Computed values

monoclinic Ce₂PrNd₃N₆ in C2/m by HSE06 (remark: 4f levels left out) => calculated band gap 0.0 eV
Mg4AuIn3 in P4/mmm by r²SCAN => calculated band gap 0.0 eV
orthorhombic FrSmZnSe₃ in Cmcm by r2SCAN+rVV10 (remark: 4f levels left out) => calculated band gap 2.4 eV
triclinic C₈H₉NO₆ in P-1 by r2SCAN+rVV10 => calculated band gap 3.0 eV